Within r2SCAN+rVV10, tetrakis(dimethylamino)tin (TDMASn) adsorbed on the bare Ti(0001) surface (coverage 0.84 per nm², reacted: split into SnC2H6N (on Ti), C2H5N (on Ti), 3 × H (on Ti), C2H6N (on Ti) and C2H4N (on Ti), 3 Sn-N and 3 C-H bonds opened) (remark: may include a change of the slab's magnetic state; the slab's magnetism is unchecked; the slab's magnetism is probably much exaggerated) is found to have a nonlocal dispersion term of the adsorption energy of -1.22 eV.

Within r2SCAN+rVV10, a trimethylindium molecule adsorbed on the bare (110) surface of GaSb (coverage 0.63 per nm², reacted: split into InC2H6 (on Sb) and CH3 (on Ga), 1 In-C bond opened) is found to have a nonlocal dispersion term of the adsorption energy of -0.44 eV.